Computed values

Ca2ZnGa3 in Cm by the RPA on formation and cohesion (on r2SCAN's orbitals) → ΔE_f^RPA -0.47 eV atom⁻¹, cohesive energy in the random-phase approximation 2.53 eV atom⁻¹
CaNi5Sb3 in Cmcm by r²SCAN → average volume per atom 17.3 Å^3/atom
Nb2Mo2C3 in C2/m, isolated Ti impurity by r²SCAN → Ti solution energy E_sol -1.96 eV, Ti solution enthalpy at saturation 0.09 eV, Ti impurity relaxation volume Ω_rel -2.1 Å³
MgGa2GeN4 in I-42m by HSE → theoretical E_g 3.40 eV